Relaxed structures from a DFT study of Cu on Al's site at the Al core of the 90° Shockley partial in AlAs (F-43m)

They can include metastable forms and reference structures, such as a clean host or a free molecule. Learned potentials proposed many of the starting structures, and made any amorphous part.

The defect in the dipole's cell (Al287As288Cu, charge +3, net moment 1 μB), relaxed in r2SCAN:
576
Lattice="19.6482 -19.728 0.0167 22.0094 19.728 -0.0284 0 0 16.0645" pbc="T T T"
As 10.992 -10.295 0.022
As 20.339 -6.99 0.001
As 27.229 -6.97 0.003
Al 29.543 -6.193 0.023
Al 8.672 -6.111 0.016
As 29.611 -3.729 0.017
As 8.663 -3.611 0.016
Al 3.882 -2.862 0.006
As 3.624 -0.398 0
As 35.492 2.823 0.005
As 7.647 2.955 0.002
Al 16.559 3.692 -0.001
As 16.692 6.144 0.006
As 30.644 6.102 0.036
As 23.617 6.174 -0.005
As 9.848 6.312 -0.004
Al 32.988 6.944 0.002
Al 12.161 7.037 -0.004
Al 19.006 6.976 0
Al 25.955 6.991 0.002
As 19.056 9.434 0.005
As 12.163 9.463 0.002
As 26.01 9.461 -0.002
Al 14.469 10.242 0.032
Al 21.363 10.277 -0.005
Al 28.342 10.285 0.01
As 21.347 12.742 -0.01
As 28.351 12.77 -0.006
Al 16.741 13.492 -0.004
Al 23.658 13.571 -0.014
Al 30.626 3.621 0.096
As 14.446 12.683 0.076
Al 31.933 -3.011 0.23
As 32.493 -0.605 0.744
As 34.801 -0.617 1.744
As 28.833 -0.465 1.937
As 14.993 -0.408 1.932
Al 24.324 0.432 1.926
Al 39.386 0.429 1.95
As 22.085 19.311 1.947
As 17.013 -16.851 2.004
Al 19.325 -16.019 2.005
As 19.191 -13.563 2.01
As 26.066 -13.487 1.998
Al 14.485 -12.784 2.017
Al 21.497 -12.735 2.008
As 14.48 -10.301 2.013
As 21.457 -10.276 2.008
As 28.332 -10.214 2.011
Al 16.814 -9.464 2.014
Al 30.654 -9.486 2.017
Al 9.827 -9.441 2.032
Al 23.76 -9.441 2.007
As 30.65 -7.06 2.018
As 16.854 -6.989 2.013
As 23.788 -6.984 2.006
As 9.851 -6.944 2.025
Al 12.207 -6.156 1.987
Al 19.192 -6.168 2.008
Al 26.093 -6.163 2.007
As 12.293 -3.68 1.95
As 19.31 -3.701 2.005
As 26.187 -3.704 1.998
As 5.108 -3.65 2.021
Al 35.169 -3.046 2.015
Al 14.675 -2.867 1.989
Al 21.652 -2.864 1.996
Al 28.498 -2.922 2.014
Al 7.445 -2.796 2.034
As 21.957 -0.41 1.969
Al 17.363 0.416 1.961
Al 4.77 0.457 2.006
As 4.252 2.877 1.995
As 17.691 2.859 1.992
As 24.657 2.879 1.985
As 10.869 3.042 2.025
Al 34.207 3.568 2.017
Al 20.019 3.701 1.992
Al 27.036 3.677 1.997
Al 6.48 3.808 1.99
Al 13.203 3.775 2.021
As 27.124 6.145 2.004
As 34.153 6.063 2
As 13.267 6.21 2.013
As 20.15 6.158 2.003
Al 29.475 6.943 2.046
Al 15.583 6.983 2.016
Al 22.468 7 2.002
Al 8.692 7.091 1.99
As 15.61 9.426 2.032
As 29.511 9.431 2.018
As 22.524 9.463 2.003
Al 17.911 10.252 2.013
Al 24.846 10.292 2.003
As 17.886 12.707 2.013
As 24.842 12.764 1.996
Al 20.179 13.55 1.997
Al 27.167 13.598 2.001
As 20.078 16.011 1.98
Al 22.37 16.851 1.973
Al 32.946 -6.291 2.125
As 7.251 -0.309 2.072
Al 10.89 0.64 2.08
As 31.762 2.778 2.151
As 32.904 -3.858 2.268
Al 31.073 0.411 2.471
As 38.171 -0.423 3.904
Al 27.673 0.418 3.893
Al 35.776 0.412 3.878
As 20.469 -16.858 4.016
Al 22.756 -16.017 4.026
As 15.691 -13.579 4.02
As 22.638 -13.564 4.021
Al 18.016 -12.749 4.018
Al 24.92 -12.715 4.024
As 10.993 -10.305 4.033
As 17.985 -10.284 4.018
As 24.884 -10.27 4.02
Al 13.325 -9.454 4.024
Al 20.305 -9.457 4.017
Al 27.177 -9.451 4.021
As 13.355 -6.967 4.019
As 20.339 -6.993 4.015
As 27.182 -7.02 4.019
Al 29.502 -6.318 4.024
Al 22.656 -6.16 4.013
Al 8.688 -6.071 4.034
Al 15.701 -6.15 4.022
As 29.492 -3.903 4.006
As 36.311 -3.767 4.043
As 15.799 -3.669 4.029
As 22.77 -3.698 4.006
As 8.716 -3.545 4.04
Al 3.843 -2.872 4.012
Al 11.169 -2.893 3.987
Al 18.173 -2.87 4.015
Al 25.089 -2.868 4.002
As 11.829 -0.502 3.955
As 3.562 -0.41 3.972
As 18.444 -0.412 4.009
As 25.356 -0.411 3.972
Al 1.204 0.424 3.973
Al 14.084 0.434 4.026
Al 20.826 0.422 3.991
As 28.19 2.838 4.028
As 14.307 2.881 4
As 21.152 2.87 3.998
As 35.474 2.85 4.002
As 7.536 3.047 4.022
Al 16.613 3.707 4.01
Al 23.497 3.707 3.995
Al 37.82 3.688 3.979
Al 9.789 3.914 4.045
As 16.709 6.156 4.021
As 23.623 6.17 4.005
As 9.835 6.326 3.997
Al 32.989 6.931 4.016
Al 19.019 6.981 4.013
Al 25.96 6.99 4.009
Al 12.15 7.051 4.014
As 19.058 9.435 4.016
As 12.155 9.479 4.018
As 26.016 9.463 4.008
Al 14.474 10.224 4.046
Al 21.363 10.274 4.011
Al 28.349 10.293 4.019
As 21.339 12.735 4.004
As 28.365 12.784 4.007
Al 16.741 13.505 4.028
Al 23.647 13.561 3.999
As 23.546 16.023 3.984
Al 18.913 16.85 3.978
Al 30.612 3.615 4.148
As 30.639 6.096 4.079
As 14.463 12.656 4.089
Al 8.087 0.675 4.245
Al 31.706 -3.034 4.269
As 31.179 -0.618 4.803
Al 10.371 0.679 5.469
As 28.86 -0.611 5.773
As 34.832 -0.481 5.918
Al 39.353 0.416 5.926
As 16.985 -16.862 6.02
Al 19.302 -16.031 6.027
As 19.178 -13.573 6.03
As 26.059 -13.499 6.049
Al 14.523 -12.749 6.033
Al 21.484 -12.743 6.032
As 14.5 -10.278 6.03
As 21.447 -10.285 6.029
As 28.332 -10.221 6.032
Al 9.827 -9.45 6.041
Al 16.83 -9.454 6.027
Al 30.65 -9.473 6.045
Al 23.749 -9.45 6.03
As 9.846 -6.954 6.037
As 16.866 -6.984 6.023
As 23.773 -6.996 6.026
Al 19.2 -6.165 6.023
Al 26.078 -6.189 6.028
Al 12.194 -6.136 6.04
As 5.032 -3.714 6.02
As 19.319 -3.699 6.02
As 26.149 -3.741 6.02
Al 28.464 -3.029 6.003
Al 21.658 -2.863 6.017
Al 35.148 -2.943 6.033
Al 7.34 -2.848 6.021
As 21.938 -0.408 6.012
Al 4.544 0.421 6.049
Al 24.286 0.443 5.996
As 4.22 2.872 6.029
As 17.71 2.862 6.021
As 24.634 2.887 6.014
As 10.96 3.005 5.965
Al 20.035 3.699 6.014
Al 27.002 3.696 6.014
Al 34.287 3.68 6.047
Al 6.461 3.788 6.049
Al 13.239 3.789 5.985
As 34.203 6.142 6.022
As 13.285 6.221 6.008
As 20.154 6.157 6.02
As 27.112 6.158 6.024
Al 15.595 6.997 6.03
Al 22.472 6.989 6.015
Al 8.69 7.078 6.012
As 22.516 9.45 6.018
As 29.504 9.44 6.033
Al 17.918 10.248 6.026
Al 24.836 10.268 6.016
As 17.895 12.696 6.025
As 24.813 12.733 6.008
Al 20.18 13.556 6.01
Al 27.132 13.552 6.008
As 20.072 16.019 5.991
Al 22.363 16.855 5.989
As 22.077 19.317 5.953
As 30.649 -7.041 6.051
Al 32.955 -6.285 6.108
As 12.257 -3.644 6.059
Al 14.654 -2.851 6.06
As 6.838 -0.425 6.061
As 14.966 -0.386 6.147
Al 17.358 0.42 6.059
Al 29.461 6.961 6.062
As 15.615 9.436 6.053
As 32.924 -3.847 6.193
As 31.946 2.828 6.17
Al 32.609 0.453 6.481
As 10.328 -0.414 7.709
As 25.512 -0.406 7.943
Al 27.91 0.423 7.908
Al 35.996 0.39 7.88
As 20.458 -16.861 8.042
As 15.692 -13.577 8.044
As 22.64 -13.561 8.044
Al 18.016 -12.747 8.041
As 17.984 -10.282 8.037
As 24.901 -10.244 8.041
Al 13.325 -9.464 8.042
Al 20.304 -9.455 8.037
Al 27.199 -9.414 8.037
As 13.366 -6.982 8.034
As 20.341 -6.99 8.033
As 27.228 -6.967 8.037
Al 8.623 -6.166 8.042
Al 15.712 -6.171 8.038
Al 22.658 -6.155 8.033
As 36.304 -3.79 8.022
As 8.547 -3.694 8.032
As 15.826 -3.701 8.041
As 22.781 -3.69 8.025
As 29.612 -3.73 8.047
Al 3.835 -2.879 8.035
Al 18.188 -2.883 8.036
Al 25.103 -2.853 8.022
Al 10.867 -2.845 7.964
As 38.315 -0.434 7.97
Al 1.156 0.416 8.037
Al 7.987 0.419 8.036
Al 20.821 0.423 8.027
As 35.491 2.82 8.038
As 7.64 2.878 7.997
As 21.147 2.87 8.032
As 28.22 2.859 8
As 14.33 3.025 8.026
Al 23.489 3.711 8.026
Al 37.821 3.691 8.017
Al 9.853 3.842 7.958
Al 16.654 3.751 8.029
As 16.728 6.191 8.038
As 23.613 6.168 8.03
As 9.845 6.267 7.997
Al 32.988 6.939 8.033
Al 12.153 7.03 8.014
Al 19.035 6.999 8.031
Al 25.949 6.978 8.035
As 19.063 9.45 8.037
As 25.995 9.443 8.03
As 12.158 9.458 8.024
Al 21.367 10.279 8.026
Al 28.326 10.256 8.042
As 21.336 12.74 8.021
As 28.31 12.727 8.022
Al 16.74 13.492 8.028
Al 23.644 13.559 8.017
As 23.538 16.021 8.003
Al 18.917 16.83 8.006
Al 22.746 -16.018 8.051
Al 24.921 -12.693 8.051
As 10.991 -10.3 8.052
Al 29.544 -6.195 8.054
As 3.513 -0.423 8.091
As 18.469 -0.428 8.057
Al 30.626 3.619 8.127
As 30.643 6.1 8.067
Al 14.466 10.24 8.061
As 14.444 12.682 8.106
Al 13.979 0.636 8.175
Al 31.936 -3.011 8.261
As 32.497 -0.605 8.775
Al 11.409 0.699 9.559
As 34.804 -0.618 9.777
As 12.219 -3.595 9.947
As 17.006 -16.854 10.046
As 19.187 -13.565 10.049
As 26.082 -13.54 10.036
Al 21.491 -12.735 10.05
As 14.481 -10.306 10.05
As 21.456 -10.277 10.044
As 28.335 -10.235 10.034
Al 16.816 -9.473 10.046
Al 30.653 -9.492 10.044
Al 23.758 -9.438 10.047
As 30.65 -7.065 10.048
As 9.842 -6.955 10.045
As 16.861 -7 10.046
As 23.789 -6.982 10.04
Al 19.196 -6.175 10.043
Al 26.094 -6.163 10.041
Al 12.18 -6.104 10.009
As 5.051 -3.691 10.046
As 19.321 -3.709 10.043
As 26.19 -3.704 10.031
Al 35.17 -3.048 10.049
Al 14.636 -2.867 10.021
Al 21.659 -2.865 10.032
Al 28.501 -2.924 10.045
As 28.835 -0.466 9.967
As 21.971 -0.412 10.013
Al 24.333 0.432 9.964
Al 39.375 0.426 10.004
As 4.269 2.868 10.03
As 17.688 2.862 10.05
As 24.657 2.878 10.024
As 10.956 3.048 9.971
Al 34.205 3.567 10.05
Al 6.531 3.739 9.997
Al 20.018 3.699 10.041
Al 27.036 3.675 10.033
Al 13.229 3.866 10.028
As 27.122 6.141 10.04
As 34.151 6.062 10.033
As 20.148 6.156 10.041
As 13.289 6.281 10.039
Al 15.605 7.015 10.048
Al 22.465 6.993 10.038
Al 8.701 7.064 9.999
As 22.515 9.455 10.037
Al 17.919 10.265 10.047
Al 24.835 10.277 10.036
As 17.887 12.716 10.047
As 24.819 12.744 10.028
Al 20.18 13.552 10.033
Al 27.14 13.566 10.03
As 20.075 16.011 10.019
Al 22.365 16.848 10.016
As 22.069 19.307 10.025
Al 19.315 -16.021 10.052
Al 14.483 -12.789 10.052
Al 9.827 -9.449 10.061
Al 7.374 -2.854 10.063
As 14.962 -0.412 10.139
Al 4.7 0.431 10.078
Al 17.354 0.42 10.069
Al 29.475 6.938 10.08
As 29.508 9.424 10.051
As 15.619 9.451 10.065
Al 32.946 -6.294 10.157
As 7.114 -0.385 10.163
As 31.761 2.777 10.184
As 32.905 -3.86 10.3
Al 31.075 0.41 10.501
As 11.171 -0.327 11.814
As 38.159 -0.425 11.95
Al 27.681 0.417 11.925
Al 35.769 0.411 11.915
Al 24.937 -12.73 12.047
As 24.892 -10.282 12.049
Al 27.186 -9.463 12.047
Al 13.317 -9.441 12.047
As 20.343 -6.998 12.048
As 27.185 -7.03 12.049
As 13.343 -6.946 12.029
Al 15.7 -6.16 12.046
Al 22.657 -6.16 12.046
As 29.493 -3.907 12.037
As 15.793 -3.687 12.04
As 22.776 -3.7 12.04
As 8.676 -3.611 12.043
Al 18.169 -2.881 12.042
Al 25.094 -2.868 12.036
Al 11.06 -2.812 11.977
As 25.368 -0.413 12.006
Al 1.216 0.425 12.044
Al 20.841 0.42 12.036
As 35.469 2.85 12.038
As 7.677 2.948 12.009
As 14.223 2.903 12.037
As 21.147 2.868 12.045
Al 16.558 3.694 12.048
Al 23.494 3.706 12.034
Al 37.815 3.687 12.017
Al 9.894 3.895 12.032
As 23.618 6.167 12.043
As 9.856 6.311 12.001
Al 32.988 6.933 12.049
Al 19.006 6.974 12.047
Al 25.956 6.985 12.045
Al 12.157 7.069 12.049
As 26.009 9.457 12.043
Al 21.36 10.271 12.046
As 21.339 12.733 12.04
As 28.35 12.767 12.036
Al 23.648 13.56 12.037
As 23.553 16.023 12.025
Al 18.912 16.85 12.017
As 20.489 -16.856 12.055
Al 22.781 -16.019 12.053
As 15.688 -13.581 12.055
As 22.648 -13.567 12.055
Al 18.012 -12.751 12.054
As 10.991 -10.303 12.066
As 17.985 -10.288 12.052
Al 20.304 -9.46 12.051
Al 29.504 -6.323 12.056
Al 8.673 -6.111 12.057
As 36.31 -3.766 12.079
Al 3.854 -2.879 12.059
As 3.582 -0.417 12.076
As 18.466 -0.426 12.068
Al 13.713 0.487 12.082
Al 8.347 0.588 12.092
As 28.193 2.838 12.062
As 16.693 6.148 12.056
As 30.639 6.096 12.113
As 19.055 9.43 12.05
As 12.157 9.494 12.053
Al 14.477 10.23 12.082
Al 28.341 10.281 12.052
As 14.464 12.661 12.124
Al 16.742 13.507 12.064
Al 30.613 3.615 12.181
Al 31.707 -3.036 12.301
As 31.18 -0.62 12.833
As 28.863 -0.612 13.806
Cu 10.545 0.718 13.837
As 16.865 -6.989 14.05
Al 12.187 -6.109 14.046
As 19.321 -3.709 14.044
As 12.23 -3.609 14.026
Al 28.465 -3.031 14.035
Al 21.66 -2.868 14.047
As 34.824 -0.482 13.952
As 21.961 -0.415 14.043
Al 24.301 0.442 14.028
Al 39.351 0.419 13.965
As 4.294 2.881 14.04
As 24.64 2.887 14.047
As 10.884 3.017 14.029
Al 20.003 3.694 14.049
Al 27.006 3.698 14.047
Al 6.554 3.758 14.03
Al 13.15 3.799 14.036
As 13.274 6.229 14.05
Al 8.72 7.064 14.03
As 24.835 12.752 14.044
Al 20.183 13.556 14.046
Al 27.16 13.578 14.045
As 20.079 16.02 14.027
Al 22.373 16.856 14.029
As 22.075 19.315 14.001
As 16.991 -16.859 14.053
Al 19.311 -16.029 14.057
As 19.181 -13.571 14.062
As 26.095 -13.525 14.055
Al 14.519 -12.745 14.063
Al 21.488 -12.742 14.06
As 14.496 -10.273 14.052
As 21.45 -10.285 14.06
As 28.341 -10.232 14.059
Al 16.827 -9.456 14.057
Al 23.752 -9.451 14.053
Al 30.655 -9.471 14.083
Al 9.829 -9.445 14.077
As 23.775 -6.998 14.055
As 30.649 -7.04 14.087
As 9.848 -6.948 14.068
Al 32.955 -6.284 14.144
Al 19.2 -6.171 14.052
Al 26.081 -6.195 14.057
As 5.095 -3.674 14.061
As 26.152 -3.746 14.052
Al 7.435 -2.853 14.059
Al 14.627 -2.87 14.051
Al 35.145 -2.943 14.067
As 7.198 -0.375 14.057
As 14.853 -0.403 14.063
Al 17.287 0.417 14.053
Al 4.743 0.452 14.053
As 17.662 2.854 14.054
Al 34.284 3.682 14.081
As 34.2 6.144 14.055
As 20.141 6.152 14.055
As 27.114 6.161 14.058
Al 15.583 6.993 14.066
Al 22.464 6.991 14.05
Al 29.463 6.965 14.097
As 15.614 9.433 14.088
As 29.506 9.446 14.067
As 22.519 9.454 14.052
Al 17.917 10.246 14.06
Al 24.842 10.281 14.051
As 17.898 12.695 14.06
As 32.922 -3.847 14.228
As 31.945 2.829 14.204
Al 32.604 0.453 14.515
As 11.064 -0.324 15.941
Al 27.913 0.423 15.941
Al 35.989 0.393 15.911
As 13.364 -6.979 16.041
As 15.818 -3.699 16.044
As 18.466 -0.431 16.027
As 25.516 -0.408 15.978
As 38.304 -0.435 15.999
Al 1.22 0.426 16.039
Al 20.818 0.422 16.033
Al 8.236 0.579 16.048
As 14.214 2.91 16.05
As 28.222 2.859 16.033
Al 37.822 3.696 16.045
Al 9.864 3.9 16.013
As 23.573 16.038 16.036
Al 18.915 16.83 16.037
As 20.487 -16.856 16.059
Al 22.778 -16.015 16.06
As 15.692 -13.572 16.072
As 22.653 -13.559 16.064
Al 18.016 -12.743 16.071
Al 24.933 -12.693 16.051
As 17.983 -10.278 16.069
As 24.906 -10.245 16.059
Al 13.326 -9.459 16.063
Al 20.303 -9.454 16.067
Al 27.205 -9.418 16.063
Al 15.71 -6.168 16.058
Al 22.657 -6.157 16.063
As 36.304 -3.79 16.054
As 22.779 -3.693 16.057
Al 18.182 -2.885 16.05
Al 25.102 -2.855 16.053
Al 11.036 -2.821 16.059
Al 13.751 0.499 16.055
As 21.145 2.87 16.051
Al 23.489 3.716 16.052
